DFT results

* Mo substituting for Al at the Σ5 (210)[001] symmetric tilt grain boundary in L1_2-Al3Sc, on an Al site at a distance of 1.9 Å from the grain boundary plane, 1 solute atom per 1.12 nm² of boundary: r2SCAN (remark: not checked against measurements) segregation energy from a substitutional site in bulk Al3Sc (negative if bound) -0.85 eV
* bare TiN (100) substrate, surface Ti atom (bonded to 4 N, and to N of the adsorbate; 0.2 Å below the adsorbate-free surface's top heavy atom; one of 2 alike) beside adsorbed atomic N, θ = 0.86 nm⁻²: PBEsol ΔSCF on r²SCAN+rVV10 geometries (remark: its lab check passed, but had no case like this; its calibration, in a metal, may not carry over; a bond of the surface opens) core-level Ti 2p3/2 binding energy (from the Fermi level, calibrated to one measured line) 454.65 eV
* gas-phase dissociation SiMe2(OSiH3) → SiMe(OSiH3) + CH3: CCSD(T)//ωB97X-D3(BJ) (remark: not checked against measurements) bond dissociation energy at 0 K 2.27 eV
* zinc blende Al0.75Sc0.25N doped with 12.5% B on the cation sites, zero pressure, one Al30Sc12B6N48 SQS: LDA (remark: not checked against measurements) lattice constant a 4.393 Å
* periclase (magnesium oxide), Pt_i: r2SCAN (remark: the spin is unsure; a lower state may be missing; the guest may have taken a host atom's site) unpaired electrons (charge +4) 0.0
* amorphous TiO2 surface bearing 4.1 OH groups per nm², reaction O-[C4H12NSi]* + MoCl5 → O-MoCl4* + [C4H12NSi]Cl* at a full inhibitor layer of bis(dimethylamino)dimethylsilane (bound by SiMe2(NMe2)2 + H* → SiC4H12N* + C2H7N; 2.0 per nm²), less one molecule per cell,, 1.46 nm² supercell: HSE06-D3(BJ)//r²SCAN+rVV10 (remark: not checked against measurements; an unconfirmed saddle; one patch of a glass that a learned potential made) transition-state energy (relative to the separated reactants) -0.14 eV, activation barrier (from the adsorbed state) 1.50 eV
* adsorbate-free Pt(111), one impact of a neutral 14.3 eV Xe atom, incidence angle 45° from the surface normal, impact parameters 1.59 and 1.69 Å to two top-layer Pt atoms, slab at 0 K: r²SCAN molecular dynamics (remark: one trajectory, not a mean) greatest depth of the Xe (below the host's highest atom, negative above it) -1.58 Å, closest approach of the projectile to any Pt atom 2.09 Å, greatest recoil energy of any of the slab's Pt atoms 2.39 eV
* GaN (wurtzite), Lu content 16.7% of cation sites, (0001) film, +2% biaxial strain, one Ga40Lu8N48 SQS, lowest-barrier unconstrained switching path found, 48 f.u.: LDA (remark: not checked against measurements) switching barrier 86.7 meV per formula unit
* a shorted capacitor of wurtzite AlN (0001) between VO2-ended SrVO3(001) electrodes, 8 cation planes thick, cubic perovskite SrVO3 strained to fit the film, abrupt single-domain model: PBEsol on r²SCAN+rVV10 geometries (remark: not checked against measurements; an electrode reconstructed; sensitive to spin) out-of-plane electric field in the film (negative if it opposes the polarization) -8.8 MV/cm
* ion-pair process e⁻ + InCl3(PH3) → [InCl3]⁻ + [PH3]⁺ + e⁻ (gas phase): r²SCAN-D4//ωB97X-D3(BJ) (remark: not checked against measurements) thermochemical threshold energy at 0 K 7.86 eV
* BH3 adsorbed on Rh(111) precovered with 1.3 acac per nm², 1.57 nm² cell, acac: acetylacetonate: RPBE//rev-vdW-DF2 (remark: the same calculation in rev-vdW-DF2 missed its lab check on clean surfaces; the clean surface's cell may differ in width) change in adsorption energy from the clean surface (positive if weaker) 0.06 eV
* diamond cubic Si (Fd-3m), Au on Si's site next to interstitial F, net spin 2 μB at charge 0 and 1 μB at charge -1: HSE06 (remark: it has rearranged away from the named sites; the spin is unsure) transition level above valence band (0/-1) 0.89 eV, transition level below conduction band (0/-1) 0.25 eV
* aqueous [MoCl2(OH)(H2O)3], octahedral, quartet: B3LYP-D4/C-PCM with no outer waters highest harmonic wavenumber 3804 cm-1
* a Si dangling bond (backed by three C) near the interface of Al2O3 on 4H-SiC(0001), 0.9 Å into the 4H-SiC from interface 1, the Si face, (0001), of 4H-SiC against Al2O3: HISS (remark: one site in one model; shallow levels aren't counted) stable charge with the Fermi level at the VBM of 4H-SiC 1 e, stable charge with the Fermi level at the CBM of 4H-SiC -1 e
* SiCH3 adsorbed on Si-terminated IrSi(011) (axes b < a < c): rev-vdW-DF2 net Bader charge on the adsorbate 0.82 e, work function change on adsorption (one adsorbate per 1.57 nm²) -0.33 eV, highest harmonic wavenumber of the adsorbate 3037 cm-1
* gas-phase dissociative attachment (e + MoO2Cl(OH) → OH + MoO2Cl⁻): CCSD(T)//ωB97X-D3(BJ) (remark: not checked against measurements; some of this molecule's thresholds have a large triples correction; a ground state's spin is unsure) thermochemical threshold energy at 0 K 2.19 eV
* Hf0.5Zr0.5O2 (polar orthorhombic, No. 29) doped with Y and Ta on 12.5% and 12.5% of the cation sites respectively, 0 GPa, Hf12Zr12Y4Ta4O64 quasirandom supercell, single configuration, single domain, 1-axis on the long axis, 3-axis on the polarization vector as defined from cubic fluorite: PBEsol (remark: not checked against measurements) elastic constant C44 82 GPa, elastic constant C55 81 GPa, elastic constant C66 120 GPa
* underdense amorphous InGaZnO4 of density 5.53 g/cm³, Zn atom (neighbours O at 1.82, 1.84 and 2.01 Å; nearest metal Zn at 2.90 Å; 2.44 Å from the defect) at an O vacancy (charge +2; the missing O was bonded to 2 Ga and 2 Zn; nearest metals Zn at 2.1 Å, Ga at 2.3 Å, Ga at 2.4 Å, Zn at 2.4 Å and Ga at 2.9 Å): LAK on r²SCAN geometries (remark: such values missed their lab check; a learned potential made the glass; the sign means little, as η is near 1) quadrupole coupling C_Q of ⁶⁷Zn 50.1 MHz, field-gradient asymmetry η 0.85
* a-In-Ga-Zn-O (In:Ga:Zn = 5:1:3) containing an H_i defect, 168-atom model no. 4: r2SCAN (remark: a learned potential made the glass; the activation energy is too high, to judge by measurements) long-range migration barrier from the deepest site (charge +1) 1.41 eV
* amorphous In-Ga-Zn oxide (In:Ga:Zn = 5:1:6), O atom (bonded to 2 In and 2 Zn; 3.09 Å from the defect) at an O vacancy (charge 0; the missing O was bonded to 2 In and 2 Zn; nearest metals Zn at 2.1 Å, In at 2.3 Å, Zn at 2.3 Å, In at 2.5 Å and Zn at 2.9 Å): r2SCAN (remark: not checked against measurements; a learned potential made the glass; it may ionize in a larger cell; with the core hole its sign may differ) initial-state O 1s binding-energy shift (relative to its element's mean in the defect-free film) 0.32 eV, initial-state O 1s binding-energy shift (relative to the same atom without the defect) 0.25 eV
* heavily doped SiGe (F-43m) with 1.56% substitution of Ge by C ([C] = 3.7×10²⁰ cm⁻³), ordered alloy, periodically repeated neutral dopants, lattice constants fixed at the undoped r2SCAN values: r2SCAN (remark: not checked against measurements) mean linear lattice strain if the cell were freed -0.336 %, linear lattice strain per dopant density -9.17 Å³, calculated change in the band gap from the dopants' lattice strain alone -0.016 eV
* gaseous VOF3: PBE0-D3(BJ) dipole moment 0.31 D, HOMO energy -11.42 eV, calculated HOMO-LUMO gap 7.45 eV, zero-point energy 29.2 kJ/mol, standard entropy at 298 K 308 J/(mol K), harmonic wavenumber of the strongest infrared band 824 cm-1
* one Cl atom replacing one O atom in amorphous In-Ga-Zn oxide (In:Ga:Zn atomic ratio 1:2:1), ½Cl2 and ½O2 reservoirs, electron chemical potential at the CBM, O site with Ga/Zn/In bonds of 1.85/1.94/2.27 Å in the defect-free cell: HISS (remark: a learned potential made the glass; not checked against measurements; one site in one model) formation energy (charge +1) 1.61 eV, formation energy (charge -1) 2.53 eV
* zinc-blende InP (F-43m), Sb on In's site, neutral, 1e20 defects/cm³: PBEsol (partly with r²SCAN force constants) + T-matrix and Boltzmann transport (remark: the same calculation in r2SCAN missed its lab check; from a small supercell, whose images affect the defect strongly; the force constants are rough) lattice thermal conductivity at 200 K 20.5 W/(m K), lattice thermal conductivity at 400 K 12.2 W/(m K), lattice thermal conductivity at 600 K 8.49 W/(m K)